Calculated properties

K8NaLi3P4 (Imm2) was studied in PET-OMat-S+D3(BJ) (machine-learned potential), where its arithmetic mean of the Voigt and Reuss shear moduli equals 10.91 GPa, its Hill Young's modulus EH equals 27.68 GPa, its maximum phonon frequency at Γ (simulation cell) equals 309.4 cm^-1, its mixing energy relative to K2NaP and K2LiP in the P63/mmc structure equals 6.952 meV/atom, its Poisson's ratio (Voigt–Reuss–Hill average) equals 0.268 and its vL (polycrystal) equals 4.310 km s⁻¹. The neutral S_Hg defect (site 2 of 3) in MgCdHg6S8 (P-42m) (32-atom supercell, referenced to the pure elements) was studied in LDA (remark: doubtful: it includes the strain energy of another functional's geometry), where its formation energy equals 1.94 eV. Within HSE06+SOC, beta-cristobalite silicon dioxide (I-42d) is found to have a calculated maximum gap around the Fermi energy of 7.613 eV and a calculated energy gap between occupied and unoccupied states of 7.613 eV. As measured, SiO2 (hexagonal, P3121) has a band gap of 8.9 eV (direct). Within EV93, Ga2AsBi(110) (I-42d) (film 6.4 angstroms in thickness) is found to have an ionization energy of 4.08 eV. A neutral Pd vacancy (site 4 of 5) in MgSc3Pd12 (P4/mmm) (32-atom cell) was studied in r²SCAN, where its avg. 1NN radial relaxation around the defect (+ outward, − inward) equals -0.030 Å and its maximum change in position of a host atom equals 0.059 Å. Within optB88-vdW, the neutral O_i defect in lutetium oxysulfide (P-3m1) (30-atom supercell, referenced to the pure elements) (remark: doubtful: it includes the strain energy of another functional's geometry) is found to have a formation energy of -0.45 eV. Within GGA-PBEsol, CrPdP(10-10) (P-62m) (film 5.5 angstroms in thickness) is found to have a net magnetic moment μ of 1.10 μB per atom. BaSiTe3(100) (P-1) (film 22.6 angstroms in thickness) was studied in GGA-PBEsol, where its ionization energy equals 4.38 eV. Within r²SCAN, the Ag_Mg defect (next to 4 Se) in MgCdSSe (P3m1) (1-in-8 replacement) (remark: doubtful: the moment doesn't fit the electron count, so bands are partly filled on this k-mesh) is found to have a net μ_spin per cell of 0.778 Bohr magnetons and a maximum local spin moment of 0.143 Bohr magnetons. Within TASK, a 2D form of Sr2TeBr2 (R-3m) (layer count 1) is found to have a calculated bandgap energy of 4.42 eV. Within GGA-PBEsol, the (10-11) surface of HfNi6Si6 (P6/mmm) (7.4 Å film) is found to have a calculated bandgap energy of 0.00 eV. Within r²SCAN, Ba3Sr2In4(10-11) (P-3m1) (film 9.2 angstroms in thickness) is found to have a γ_surf of 0.53 J m⁻².